DFT results

O5 Rb4 W1 [Cm, #8] was studied in r²SCAN, where its formation energy from the elements equals -2.03 eV/atom. Within r²SCAN, B3 Na2 O6 Rb1 [C2/c, #15] is found to have a V/N of 13.0 Å³ per atom.